When the (100) surface of Cu2Ge3O8 in C2/m (4.8 Å film) is calculated with hybrid DFT (HSE06) (remark: not the ground state), the mean distance to the nearest neighbour is 1.857 Å, the distance between the film's outermost nuclei is 2.984 Å and the shortest distance between two atoms is 1.838 Å.
When HfGeTe(100) surface in P4/nmm (thickness t = 9.6 Å) is calculated with DFT-PBEsol, the mean distance to the nearest neighbour is 2.803 Å, the distance between the film's outermost nuclei is 8.014 Å and the shortest distance between two atoms is 2.687 Å.
When AgIn2PSe2(100) surface in I-4m2 (thickness t = 8.4 Å) is calculated with DFT (r2SCAN), the mean distance to the nearest neighbour is 2.549 Å, the distance between the film's outermost nuclei is 7.104 Å and the shortest distance between two atoms is 2.470 Å.
We ran DFT (r2SCAN) on the (001) surface of Ta4NbC5 in I4/m (4.4 Å film) and found that its mean distance to the nearest neighbour is 2.141 Å, its distance between the film's outermost nuclei is 2.345 Å and its shortest distance between two atoms is 2.130 Å.
When PbSe(10-10) surface in P6_3/mmc (thickness t = 3.6 Å) is calculated with DFT (r2SCAN), the mean distance to the nearest neighbour is 2.956 Å, the distance between the film's outermost nuclei is 1.551 Å and the shortest distance between two atoms is 2.956 Å.
We ran DFT (r2SCAN) on Ti3TaMo8(001) surface in Immm (thickness t = 4.8 Å) and found that its mean distance to the nearest neighbour is 2.536 Å, its distance between the film's outermost nuclei is 3.062 Å and its shortest distance between two atoms is 2.426 Å.
We ran DFT (r2SCAN) on the (11-20) surface of Cr2RhN in R3m (6.7 Å film) and found that its mean distance to the nearest neighbour is 2.103 Å, its distance between the film's outermost nuclei is 5.950 Å and its shortest distance between two atoms is 1.927 Å.
When Li2NbF6(10-10) surface in P-31m (thickness t = 4.3 Å) is calculated with DFT (r2SCAN), the mean distance to the nearest neighbour is 1.921 Å, the distance between the film's outermost nuclei is 2.761 Å and the shortest distance between two atoms is 1.872 Å.
We ran hybrid DFT (HSE06) on LaAgF4(101) surface in P4/mmm (thickness t = 9.9 Å) and found that its mean distance to the nearest neighbour is 2.401 Å, its distance between the film's outermost nuclei is 8.558 Å and its shortest distance between two atoms is 2.288 Å.
We ran DFT (r2SCAN) on Pd2SnSe3(0001) surface in P-3m1 (thickness t = 5.0 Å) and found that its mean distance to the nearest neighbour is 2.543 Å, its distance between the film's outermost nuclei is 3.207 Å and its shortest distance between two atoms is 2.505 Å.
We ran DFT (r2SCAN) on the (110) surface of Zr2PdGa in P4/mmm (6.4 Å film) and found that its mean distance to the nearest neighbour is 2.847 Å, its distance between the film's outermost nuclei is 4.395 Å and its shortest distance between two atoms is 2.816 Å.
We ran DFT (r2SCAN) on Cu3Sn(100) surface in I4/mmm (thickness t = 9.6 Å) and found that its mean distance to the nearest neighbour is 2.597 Å, its distance between the film's outermost nuclei is 8.280 Å and its shortest distance between two atoms is 2.516 Å.
We ran DFT (r2SCAN) on FrYO2(11-20) surface in P6_3/mmc (thickness t = 8.9 Å) and found that its mean distance to the nearest neighbour is 2.403 Å, its distance between the film's outermost nuclei is 8.939 Å and its shortest distance between two atoms is 2.126 Å.
When a (001) film of Au3Ag4 (about 12 Å thick, with Hg for the outermost Ag) is calculated with DFT-PBEsol, the mean distance to the nearest neighbour is 2.756 Å, the height between the outermost atoms is 11.34 Å and the distance from a replaced site to the nearest atom of the rest of the film is 2.916 Å.
When the (001) surface of NbW in P4/nmm (12.9 Å film) is calculated with DFT (r2SCAN), the mean distance to the nearest neighbour is 2.762 Å, the distance between the film's outermost nuclei is 11.15 Å and the shortest distance between two atoms is 2.739 Å.
When PuPt(001) surface in Cmcm (thickness t = 12.7 Å) is calculated with DFT-PBEsol, the mean distance to the nearest neighbour is 2.836 Å, the distance between the film's outermost nuclei is 10.57 Å and the shortest distance between two atoms is 2.805 Å.